Calculated properties

r2SCAN run on intermetallic TaNi3Pt4 [I4/mmm, No. 139] finished: current spin polarisation (positive for majority spin) = 0.00 %, ω_p,min over all directions = 2.28 eV, maximum plasma frequency over all directions = 3.09 eV, ρλ = 17.9 10⁻¹⁶ Ω m², (ρλ)_min (best transport axis) = 15.5 10⁻¹⁶ Ω m², highest ρλ among the transport axes = 26.2 10⁻¹⁶ Ω m²